Computed values

compound; space group; functional; remark; formation energy per atom [eV/atom]
Zn3SSe2; I-4m2; LAK; doubtful: it includes the strain energy of another functional's geometry; -0.96
In3AlZnCdO8; R3m; SevenNet-l3i5 (machine-learned potential); -; -1.64
LaPdGaSi; R3m; optB88-vdW; -; -0.78
TaAg3S3Se; R3m; DFT (LDA); -; -0.48